| crystal | system | functional | remark | result |
|---|---|---|---|---|
| AlN(0001) with 3/4 ML of F (1 ML = one per top-layer Al atom) | surface Al atom (bonded to F and 3 N; 1.8 Å below the adsorbate-free surface's top heavy atom; Al-F 1.80 Å, Al-N 1.88 Å) beside reacted HCl (split into Cl (on Al) and H (on F)), coverage = 1.00/nm2 | r2SCAN ΔSCF on r2SCAN+rVV10 geometries | its lab check passed, but had no case like this; the slab has an unscreened polarization field; the slab's own field lowers the top's lines by roughly 0.55 eV against the substrate's; other products may be lower | aluminum 2p3/2 core-electron binding energy shift (ΔCEBE) from the same level in the substrate 0.52 eV; ΔBE_initial(Al 2p3/2) vs. substrate peak 0.19 eV |
| pristine RuAl(110) | surface Al atom (bonded to 6 Ru and 3 Al, and to F of the adsorbate; level with the adsorbate-free surface's top heavy atom) beside reacted HF (split into F (on Al and Ru) and H (on Ru)), coverage = 1.00/nm2 | PBEsol ΔSCF on r2SCAN+rVV10 geometries | its lab check passed, but had no case like this; other products may be lower | aluminum 2p3/2 core-electron binding energy shift (ΔCEBE) from the same level in the substrate 0.93 eV |
| pristine surface of amorphous InGaZnO₄ | Al atom (bonded to 3 Cl, and to 2 O of the surface) of intact adsorbed AlCl3, coverage = 0.86/nm2 | HSE06 ΔSCF on r2SCAN+rVV10 geometries | not checked against measurements; one small patch, and a learned potential made the glass | Al 2p3/2 chemical shift referenced to the aluminum atom bonded to 3 Cl in the free AlCl₃ molecule -1.91 eV |
| bare amorphous Al2O3 | surface Al atom (bonded to 5 O; 2.2 Å below the surface's top heavy atom) | PBEsol ΔSCF on r2SCAN+rVV10 geometries | one small patch, and a learned potential made the glass | aluminum 2p3/2 core-electron binding energy shift (ΔCEBE) from the same level in the substrate 0.36 eV |
| low-cristobalite SiO₂ (101) facet terminated by single silanols at 4.9/nm² | Al atom (in C9H23Al2O2; bonded to 2 O and C, and to O of the surface) of the adsorbed product of the step O-SiMe3* + [AlMe2(OiPr)]2 → O-Al2Me3(OiPr)2* + SiMe4 (earlier: SiMe3(NMe2) binds at O-H and loses NMe2 as HNMe2), coverage = 0.61/nm2 | PBEsol ΔSCF on r2SCAN+rVV10 geometries | not checked against measurements; the product may have lower forms | core-level Al 2p3/2 binding-energy shift (relative to Al bonded to 2 O and 2 C in gaseous [AlMe2(OiPr)]2) 0.61 eV |
| pristine NiAl(110) | surface Al atom (bonded to 6 Ni and 4 Al, and to O of the adsorbate; 0.1 Å above the adsorbate-free surface's top heavy atom) beside intact adsorbed H2O2, coverage = 1.08/nm2 | RPBE ΔSCF on r2SCAN+rVV10 geometries | its lab check passed, but had no case like this; at best metastable, as a reacted form is lower | aluminum 2p3/2 core-electron binding energy shift (ΔCEBE) from the same level in the substrate 0.32 eV |
| bare CoSi2(111), ending in a Si-Co-Si trilayer | Al atom (bonded to 3 C, and to Si and Co of the surface) of intact adsorbed AlMe3, coverage 0.91 per nm² | r2SCAN ΔSCF on r2SCAN+rVV10 geometries | not checked against measurements; at best metastable, as a reacted form is lower | core-level Al 2p3/2 binding-energy shift (relative to Al bonded to 3 C in gaseous AlMe3, after adding the adsorbate-free surface's work function) -1.54 eV; initial-state part of the Al 2p3/2 shift (relative to Al bonded to 3 C in gaseous AlMe3, after adding the adsorbate-free surface's work function) 1.16 eV; final-state (screening) part of the Al 2p3/2 shift (relative to Al bonded to 3 C in gaseous AlMe3, after adding the adsorbate-free surface's work function) -2.70 eV |
| hydroxylated MgO(111), with 13.1 bridging OH per nm² | Al atom (bonded to 3 Cl, and to 3 O of the surface) of intact adsorbed AlCl3, coverage 1.09 per nm² | HSE06 ΔSCF on r2SCAN+rVV10 geometries | not checked against measurements | Al 2p3/2 chemical shift referenced to the aluminum atom bonded to 3 Cl in the free AlCl₃ molecule -5.48 eV |